{"compound": "ε-FeSi", "space_group": "P213", "system": "at 6 GPa", "experimental value": "FeSi (B20, P213) at ambient pressure: band gap = 0.06 eV (approximate value)", "method": "GW (G0W0 from PBE)", "remark": "doubtful: the step to a band edge, which was taken from another method's bands, may not hold here", "calculated bandgap [eV]": 0.18}
{"compound": "SnGeTi2O8", "space_group": "Pmmm", "system": "-0.8% uniaxial strain along [001]", "method": "DFT-HSE06", "calculated smallest valence-to-conduction band gap at the same k-point [eV]": 3.062}
{"compound": "Cu2InGaSe4", "space_group": "I-4", "method": "DFT-HSE06", "calculated smallest valence-to-conduction band gap at the same k-point [eV]": 1.076}
{"compound": "NiCo8Ru", "space_group": "P3m1, trigonal", "method": "DFT-PBE", "calculated bandgap [eV]": 0.00}
{"compound": "ordered WS0.75Te1.25", "space_group": "Pm, monoclinic", "method": "r2SCAN+D3(BJ)", "lattice constant a [Å]": 6.005, "b [Å]": 3.357, "c-axis length [Å]": 14.29, "ρ_calc [g/cm³]": 8.504, "mean distance to the closest neighbouring atom [Å]": 2.576, "β (conventional cell) [degrees]": 95.04}
{"compound": "3R-GaSe", "system": "+3% equibiaxial strain in (0001)", "experimental value": "unstrained GaSe (γ, R3m): highest zone-centre phonon = 307.4 cm⁻¹ (single crystal, 298 K, A1 mode, Raman scattering)", "method": "PET-MAD-S 1.6+D3(BJ) (machine-learned potential)", "remark": "without LO-TO splitting", "highest optical phonon frequency at Γ [1/cm]": 295}
{"compound": "BiTiLa2O6", "space_group": "P4/mmm, tetragonal", "method": "MACE-MPA-0 (machine-learned potential)", "remark": "without LO-TO splitting", "highest optical phonon frequency at Γ [1/cm]": 681}
{"compound": "PbSi3C2Ge2", "space_group": "P3m1, trigonal", "method": "DFT-PBE", "electronic density of states near the Fermi level (within about 0.2 eV) [states/eV per atom]": 0.188}
{"compound": "ordered Sn0.5Ge0.5Te", "space_group": "Pmc2_1, orthorhombic", "method": "DFT (LDA)", "remark": "doubtful: it includes the strain energy of another functional's geometry", "enthalpy of formation [eV per atom]": -0.11}
{"compound": "FeScLa2O6", "space_group": "R-3, rhombohedral", "system": "at 20 GPa", "method": "DFT-PBEsol", "largest on-site spin moment [μ_B]": 0.898}
{"compound": "TiMoSe2Te2", "space_group": "Pm", "method": "PBE+D3(BJ)", "volume [A^3/atom]": 22.4}
{"compound": "ordered CdSe0.8Te0.2", "space_group": "Imm2, orthorhombic", "method": "optB88-vdW", "incompressibility [GPa]": 43}
{"compound": "ordered CdS0.5Se0.5", "space_group": "Cc, monoclinic", "method": "PBE+D3(BJ)", "volume [A^3/atom]": 27.3}
{"compound": "ordered CuMnAs0.5Sb0.5", "space_group": "P4mm, tetragonal", "system": "ε_[001] = +2.4%, uniaxial", "method": "DFT-r2SCAN", "remark": "not the ground state", "magnetic moment [μB/atom]": 1.31}
{"compound": "AlSc2N3", "space_group": "I-4m2, tetragonal", "method": "DFT-PBEsol", "enthalpy of formation [eV per atom]": -1.54}
{"compound": "Mo2WTaSe8", "space_group": "Pmm2, orthorhombic", "system": "+3% equibiaxial strain in (010)", "method": "GFN1-xTB (tight binding)", "electronic density of states near the Fermi level (within about 0.4 eV) [states/eV per atom]": 0.310, "E(ε) − E(0) [meV/atom]": 17.88, "average of the two in-plane principal stresses (tension taken as positive) [GPa]": 4.706}